DFT results

| Formula | Symmetry | Case | experimental value | Functional | Remark | Result |
|---|---|---|---|---|---|---|
| V2Y2Si3O12 | #15 | - | - | r²SCAN+U+rVV10 | - | modulus of rigidity 43 GPa; E 117 GPa |
| BiSbO2S | #11 | - | - | G0W0@r²SCAN (with r²SCAN's spin-orbit coupling added) | - | smallest direct bandgap in single-shot GW (G₀W₀) with spin–orbit effects 2.01 eV; calculated energy of the minimum direct gap above Eg in G₀W₀ with SO coupling 0.00 eV |
| ZnAgSc2 | #123 | - | - | r²SCAN | - | calculated bandgap energy 0.00 eV |
| Ti3Fe4Si | Im-3m | - | - | r²SCAN | - | density 6.86 g cm⁻³; decomposition energy ΔEd (compound minus competing phases) 94 meV atom⁻¹; cohesive energy (E_coh) 5.00 eV per atom; D(EF) 0.08 per eV per atom |
| B2 rubidium bromide | - | - | RbBr (Fm-3m): formation enthalpy = -95.82 kcal/mol (298 K) | PBEsol | - | E_form -1.72 eV per atom |
| ZrPbCa2O6 | #146 | neutral point defect V_O, under oxygen-rich conditions | - | r²SCAN | - | E_form 2.54 eV |
| WCu3KS4 | #4 | compare: mixture | - | BEEF-vdW | - | formation energy calculated with the BEEF-vdW functional -0.620 eV per atom; BEEF-vdW ensemble standard deviation of the formation energy 0.080 eV per atom; ensemble uncertainty of the reaction energy for formation from the competing phases 6 meV atom⁻¹; fraction of the ensemble in which it is lower in energy than the mixture of competing phases 0.00 % |
| Nb2PdSe6 | Cmc21 | - | - | r²SCAN+rVV10 | - | atomic volume 22.7 Å³/atom |
| HfSc2Au2Ba4O8 | #12 | - | - | r²SCAN | - | atomic volume 17.5 Å³/atom |
| Mo2GaN | P63/mmc | (10-10) surface | - | PBEsol | - | work function φ 4.67 eV |
| CsBe8Hf8Te8 | P2/m | (001) surface | - | r²SCAN+rVV10 | - | work function φ 2.03 eV |
| Ac2FrSbTe2 | #194 | - | - | r²SCAN+D4 | - | atomic volume 44.2 Å³/atom |
| ZnSi2N2 | Cmc21 | - | - | HSE06 | - | calculated smallest direct gap 1.13 eV |
| YCoSi2 | Cmcm | (131) surface | - | r²SCAN | on (131), nearest to Co | Ea(NH3* dissociation, r2SCAN) 0.74 eV; r2SCAN TS energy for NH3 dissociation relative to the gas-phase molecule and clean surface -0.3 eV; DFT-r2SCAN energy of side-by-side NH3 dissociation products -1.46 eV |
| Ba3BeV4P8O32 | #1 | - | - | r²SCAN+U | - | atomic volume 13.4 Å³/atom |
| Fe3Gd4O12 | #2 | - | - | HSE06 | - | calculated bandgap energy 1.70 eV |